Calculated properties

With HISS, we obtain for interstitial H near the interface of SiO2 on Si(001) (model 2) (0.1 Å into the Si from interface 1, bonded to 2 Si at charge +1, bonded to 1 Si at charge -1) (remark: one site in one model; a metastable level in HSE06; includes a wider rearrangement of the stack; its rebonding leaves an atom further out short of a bond; its depth differs with its charge; the same calculation in HSE06 missed its lab check) a transition level above valence band of Si (+1/0) of 1.03 eV.